At the r2SCAN meta-GGA level, S substituting for Ti at the (113) twin boundary in C54 TiSi2 (1.4 solute atoms per square nanometre, a-axis shortest, c-axis longest) (remark: not checked against measurements) shows a minimum E_seg with respect to an equivalent bulk TiSi2 site (negative if bound) of -2.29 eV.